DFT results

At the r2SCAN level, tetragonal Sr2Au4Sn3Bi [P-4m2] shows a bismuth 6s occupation number per atom of 1.9, an occupied Bi 6s band center relative to the Fermi level of -11.09 eV, a bismuth 6p occupation number per atom of 3.5 and an occupied Bi 6p band center relative to the Fermi level of -3.30 eV.
According to r2SCAN+rVV10, C6H24N4O8 [P-1] has a nitrogen 2p occupation number per atom of 3.6 and a nitrogen 2p band centre (filled states only, valence band top at zero) of -4.83 eV.
According to r2SCAN, CaLa2PdIn3Ge2 [Amm2] has a germanium 4p occupation number per atom of 3.0 and an occupied Ge 4p band center relative to the Fermi level of -2.38 eV.
At the r2SCAN level, monoclinic Ac(CN2)Cl [P21/m] shows an actinium 6d occupation number per atom of 1.2, an actinium 6d band centre (filled states only, valence band top at zero) of -3.36 eV, an actinium 5f occupation number per atom of 0.4, an actinium 5f band centre (filled states only, valence band top at zero) of -2.76 eV, a carbon 2p occupation number per atom of 1.9 and a carbon 2p band centre (filled states only, valence band top at zero) of -4.48 eV.
At the r2SCAN level, monoclinic Ba7AgAu4 [Cm] shows a barium 5p occupation number per atom of 6.0, an occupied Ba 5p band center relative to the Fermi level of -14.48 eV, a silver 4d occupation number per atom of 9.9, an occupied Ag 4d band center relative to the Fermi level of -5.15 eV, a gold 5d occupation number per atom of 9.9 and an occupied Au 5d band center relative to the Fermi level of -4.69 eV.
At the r2SCAN level, HfTiCu3 [P4/nmm] shows a hafnium 5d occupation number per atom of 3.4, an occupied Hf 5d band center relative to the Fermi level of -2.70 eV, a titanium 3d occupation number per atom of 2.9, an occupied Ti 3d band center relative to the Fermi level of -1.43 eV, a copper 3d occupation number per atom of 9.7 and an occupied Cu 3d band center relative to the Fermi level of -3.63 eV.
According to r2SCAN, tetragonal Y4Ni3Ru [P4/mmm] has an yttrium 4d occupation number per atom of 2.2, an occupied Y 4d band center relative to the Fermi level of -2.14 eV, a nickel 3d occupation number per atom of 8.9, an occupied Ni 3d band center relative to the Fermi level of -1.77 eV, a ruthenium 4d occupation number per atom of 7.5 and an occupied Ru 4d band center relative to the Fermi level of -1.76 eV.
At the r2SCAN level, monoclinic Ti4Ta3 [P21/m] shows a titanium 3d occupation number per atom of 2.9, an occupied Ti 3d band center relative to the Fermi level of -1.23 eV, a tantalum 5d occupation number per atom of 4.1 and an occupied Ta 5d band center relative to the Fermi level of -1.73 eV.
According to r2SCAN+U, triclinic Mn2FeMoO6 [P1] has a manganese 3d occupation number per atom of 5.2, a manganese 3d band centre (filled states only, valence band top at zero) of -2.74 eV, an iron 3d occupation number per atom of 5.7, an iron 3d band centre (filled states only, valence band top at zero) of -6.68 eV, a molybdenum 4d occupation number per atom of 3.5 and a molybdenum 4d band centre (filled states only, valence band top at zero) of -5.04 eV.
According to r2SCAN, cubic BiCu7O12 [Im-3] has a bismuth 6s occupation number per atom of 1.9, a bismuth 6s band centre (filled states only, valence band top at zero) of -8.23 eV, a bismuth 6p occupation number per atom of 1.2, a bismuth 6p band centre (filled states only, valence band top at zero) of -3.80 eV, a copper 3d occupation number per atom of 9.0 and a copper 3d band centre (filled states only, valence band top at zero) of -3.35 eV.
According to r2SCAN, tetragonal Rh4IrIn5 [P4/mmm] has a rhodium 4d occupation number per atom of 8.5, an occupied Rh 4d band center relative to the Fermi level of -2.46 eV, an iridium 5d occupation number per atom of 8.2, an occupied Ir 5d band center relative to the Fermi level of -2.70 eV, an indium 5s occupation number per atom of 0.9 and an occupied In 5s band center relative to the Fermi level of -7.04 eV.
According to r2SCAN+rVV10, monoclinic C7H4FO5PZn2 [P21/c] has a phosphorus 3p occupation number per atom of 1.3, a phosphorus 3p band centre (filled states only, valence band top at zero) of -5.53 eV, an oxygen 2p occupation number per atom of 5.0, an oxygen 2p band centre (filled states only, valence band top at zero) of -3.23 eV, a fluorine 2p occupation number per atom of 5.8 and a fluorine 2p band centre (filled states only, valence band top at zero) of -3.71 eV.
At the r2SCAN+rVV10 level, monoclinic Pb3Po2Br2 [C2/m] shows a lead 6s occupation number per atom of 2.0, a lead 6s band centre (filled states only, valence band top at zero) of -7.87 eV, a lead 6p occupation number per atom of 1.7, a polonium 6p occupation number per atom of 4.3, a polonium 6p band centre (filled states only, valence band top at zero) of -1.83 eV and a bromine 4p occupation number per atom of 5.4.
At the r2SCAN level, Pd2Pt6In [C2/m] shows an indium 5p occupation number per atom of 2.1 and an occupied In 5p band center relative to the Fermi level of -4.68 eV.
According to r2SCAN+rVV10, C9H18ClNO2 [P21] has a carbon 2p occupation number per atom of 2.9, a carbon 2p band centre (filled states only, valence band top at zero) of -4.14 eV, a hydrogen 1s occupation number per atom of 0.7, a hydrogen 1s band centre (filled states only, valence band top at zero) of -4.83 eV, an oxygen 2p occupation number per atom of 4.5 and an oxygen 2p band centre (filled states only, valence band top at zero) of -3.25 eV.
At the r2SCAN level, tetragonal Nb2ZnIn [P4/mmm] shows a niobium 4d occupation number per atom of 4.4, an occupied Nb 4d band center relative to the Fermi level of -2.02 eV, a zinc 3d occupation number per atom of 9.9, an occupied Zn 3d band center relative to the Fermi level of -7.45 eV, an indium 5s occupation number per atom of 1.1 and an occupied In 5s band center relative to the Fermi level of -6.76 eV.
At the r2SCAN level, cubic Ti2VMo [Fm-3m] shows a titanium 3d occupation number per atom of 2.9, an occupied Ti 3d band center relative to the Fermi level of -1.46 eV, a vanadium 3d occupation number per atom of 3.8, an occupied V 3d band center relative to the Fermi level of -1.53 eV, a molybdenum 4d occupation number per atom of 5.6 and an occupied Mo 4d band center relative to the Fermi level of -1.61 eV.
At the r2SCAN level, monoclinic LaMg3Ni [P21/m] shows a lanthanum 5d occupation number per atom of 2.9, an occupied La 5d band center relative to the Fermi level of -1.89 eV, a lanthanum 4f occupation number per atom of 0.2, an occupied La 4f band center relative to the Fermi level of -1.30 eV, a nickel 3d occupation number per atom of 9.0 and an occupied Ni 3d band center relative to the Fermi level of -1.77 eV.
According to r2SCAN, rhombohedral Sr2Au6AlSi [R-3m] has a gold 5d occupation number per atom of 9.7, an occupied Au 5d band center relative to the Fermi level of -5.00 eV, an aluminum 3p occupation number per atom of 2.9, an occupied Al 3p band center relative to the Fermi level of -3.39 eV, a silicon 3p occupation number per atom of 3.4 and an occupied Si 3p band center relative to the Fermi level of -4.35 eV.
At the r2SCAN level, Zr3Mn2Rh [P4/mmm] shows a zirconium 4d occupation number per atom of 3.1, an occupied Zr 4d band center relative to the Fermi level of -2.16 eV, a manganese 3d occupation number per atom of 5.6, an occupied Mn 3d band center relative to the Fermi level of -2.62 eV, a rhodium 4d occupation number per atom of 8.3 and an occupied Rh 4d band center relative to the Fermi level of -3.15 eV.
According to r2SCAN, LaNi2Sn [Pmma] has a lanthanum 5d occupation number per atom of 2.3, an occupied La 5d band center relative to the Fermi level of -2.51 eV, a lanthanum 4f occupation number per atom of 0.2, an occupied La 4f band center relative to the Fermi level of -1.66 eV, a nickel 3d occupation number per atom of 8.9 and an occupied Ni 3d band center relative to the Fermi level of -1.86 eV.
According to r2SCAN, Y2NiCu3 [Pmm2] has an yttrium 4d occupation number per atom of 2.2, an occupied Y 4d band center relative to the Fermi level of -2.41 eV, a nickel 3d occupation number per atom of 8.9, an occupied Ni 3d band center relative to the Fermi level of -1.66 eV, a copper 3d occupation number per atom of 9.7 and an occupied Cu 3d band center relative to the Fermi level of -3.29 eV.
At the r2SCAN level, ScHfPt4Ga2 [P-6m2] shows a gallium 4s occupation number per atom of 1.2, an occupied Ga 4s band center relative to the Fermi level of -7.20 eV, a gallium 4p occupation number per atom of 2.4 and an occupied Ga 4p band center relative to the Fermi level of -3.78 eV.
At the r2SCAN level, orthorhombic Sc2Ir5Ge [Pbam] shows a scandium 3d occupation number per atom of 1.9, an occupied Sc 3d band center relative to the Fermi level of -2.82 eV, an iridium 5d occupation number per atom of 8.0, an occupied Ir 5d band center relative to the Fermi level of -2.84 eV, a germanium 4s occupation number per atom of 1.4 and an occupied Ge 4s band center relative to the Fermi level of -9.69 eV.
At the r2SCAN+rVV10 level, triclinic C17H12Cl4N2O4 [P-1] shows a carbon 2p occupation number per atom of 2.6, a carbon 2p band centre (filled states only, valence band top at zero) of -5.04 eV, a hydrogen 1s occupation number per atom of 0.6, a hydrogen 1s band centre (filled states only, valence band top at zero) of -6.68 eV, an oxygen 2p occupation number per atom of 4.7 and an oxygen 2p band centre (filled states only, valence band top at zero) of -3.66 eV.
At the r2SCAN level, La3Pd4Ga4 [Immm] shows a gallium 4s occupation number per atom of 1.1, an occupied Ga 4s band center relative to the Fermi level of -6.43 eV, a gallium 4p occupation number per atom of 2.0 and an occupied Ga 4p band center relative to the Fermi level of -2.63 eV.
According to r2SCAN, monoclinic AgTh2(PO4)3 [Cc] has a silver 4d occupation number per atom of 10, a silver 4d band centre (filled states only, valence band top at zero) of -0.59 eV, a thorium 6d occupation number per atom of 1.3, a thorium 6d band centre (filled states only, valence band top at zero) of -4.36 eV, a thorium 5f occupation number per atom of 0.5 and a thorium 5f band centre (filled states only, valence band top at zero) of -3.03 eV.
At the r2SCAN level, rhombohedral CdRuF6 [R-3] shows a cadmium 4d occupation number per atom of 9.9, a cadmium 4d band centre (filled states only, valence band top at zero) of -7.47 eV, a ruthenium 4d occupation number per atom of 5.5, a ruthenium 4d band centre (filled states only, valence band top at zero) of -4.07 eV, a fluorine 2p occupation number per atom of 5.6 and a fluorine 2p band centre (filled states only, valence band top at zero) of -4.92 eV.
According to r2SCAN, LaNiCuSn2 [P4/nmm] has a copper 3d occupation number per atom of 9.7, an occupied Cu 3d band center relative to the Fermi level of -3.12 eV, a tin 5s occupation number per atom of 1.4, an occupied Sn 5s band center relative to the Fermi level of -7.69 eV, a tin 5p occupation number per atom of 3.0 and an occupied Sn 5p band center relative to the Fermi level of -2.83 eV.
At the r2SCAN+U+rVV10 level, Cs2CuCl4 [Pnma] shows a cesium 5p occupation number per atom of 6.0, a cesium 5p band centre (filled states only, valence band top at zero) of -6.27 eV, a copper 3d occupation number per atom of 9.3, a copper 3d band centre (filled states only, valence band top at zero) of -3.35 eV, a chlorine 3p occupation number per atom of 5.7 and a chlorine 3p band centre (filled states only, valence band top at zero) of -1.40 eV.
At the r2SCAN level, hexagonal CeNiGe [P63/mmc] shows a cerium 5d occupation number per atom of 2.4, a cerium 5d band centre (filled states only, valence band top at zero) of -2.48 eV, a cerium 4f occupation number per atom of 1.1, a cerium 4f band centre (filled states only, valence band top at zero) of -0.66 eV, a nickel 3d occupation number per atom of 8.8 and a nickel 3d band centre (filled states only, valence band top at zero) of -1.85 eV.
At the r2SCAN+rVV10 level, SmH2I [R-3m] shows a samarium 5d occupation number per atom of 2.0, a samarium 5d band centre (filled states only, valence band top at zero) of -3.16 eV, a hydrogen 1s occupation number per atom of 1.2, a hydrogen 1s band centre (filled states only, valence band top at zero) of -3.45 eV, an iodine 5p occupation number per atom of 5.2 and an iodine 5p band centre (filled states only, valence band top at zero) of -2.59 eV.